First-principles data

1. Sr3NiPtO6 (R-3c, rhombohedral), neutral interstitial fluorine atom (F_i), 44-atom cell, from the pure elements: PBEsol E_f -1.8 eV
2. VBr2 (P-3m1, trigonal), neutral bromine vacancy defect (Va_Br), 27-atom cell, V-rich: r2SCAN+rVV10 (remark: not the ground state) E_f 2.0 eV
3. BaRh2B2 (I4/mmm), neutral Rh vacancy, 25-atom cell, from the pure elements: r2SCAN+SOC (remark: doubtful: it includes the strain energy of another functional's geometry) E_f 3.9 eV
4. CdZnSeTe (I2_12_12_1, orthorhombic), neutral zinc on the cadmium site (Zn_Cd) (site 2 of 2), 32-atom cell, from the pure elements: r2SCAN+SOC (remark: doubtful: it includes the strain energy of another functional's geometry) E_f 0.0 eV
5. In2Al5P5As2 (R3m, rhombohedral), neutral arsenic vacancy defect (Vac_As) (site 2 of 2), 42-atom cell, from the pure elements: PET-OMat-S (machine-learned potential) E_f 3.7 eV
6. MgIn2Se4 (P-42m, tetragonal), neutral indium on the magnesium site (In_Mg), 28-atom cell, from the pure elements: PBEsol E_f 2.0 eV
7. ordered Cs0.5Rb0.5C (Pnma, orthorhombic), neutral carbon vacancy defect (Vac_C), 32-atom cell, from the pure elements: r2SCAN+D3(BJ)-ATM (remark: doubtful: it includes the strain energy of another functional's geometry) E_f 3.5 eV
8. Mg6CrMnO8 (P4/mmm, tetragonal), neutral oxygen vacancy defect (Vac_O) (next to 4 Mg and 2 Mn), 32-atom cell, from the pure elements: r2SCAN+rVV10 (remark: doubtful: it includes the strain energy of another functional's geometry) E_f 6.4 eV